First-principles data

When orthorhombic Y2InGaN4 (space group Amm2) is calculated with r2SCAN, the softest optical mode frequency at q = 0 (negative if unstable) is 68.29 1/cm.